DFT results

When orthorhombic CuRh2Sr2 (Immm, #71) is calculated with r²SCAN, the 4d orbital population per Rh atom (occupied states) is 8.7, the occupied Rh 4d band center relative to the Fermi level is -2.08 eV, the 3d orbital population per Cu atom (occupied states) is 9.8 and the occupied Cu 3d band center relative to the Fermi level is -2.70 eV.
We ran r²SCAN on monoclinic TiPb3O5 (P21, #4) and found that its 2p orbital population per O atom (occupied states) is 4.9 and its mean energy of the filled oxygen 2p states measured from the valence band edge is -2.37 eV.
When rhombohedral PdY3Na3O8 (R-3m, #166) is calculated with r²SCAN, the 4d orbital population per Y atom (occupied states) is 1.2, the mean energy of the filled yttrium 4d states measured from the valence band edge is -2.45 eV, the 4d orbital population per Pd atom (occupied states) is 8.0, the mean energy of the filled palladium 4d states measured from the valence band edge is -3.21 eV, the 2p orbital population per O atom (occupied states) is 5.0 and the mean energy of the filled oxygen 2p states measured from the valence band edge is -1.88 eV.
When HfZrPt4Zn2 (P4/mmm) is calculated with r²SCAN, the 3d orbital population per Zn atom (occupied states) is 9.9 and the occupied Zn 3d band center relative to the Fermi level is -8.09 eV.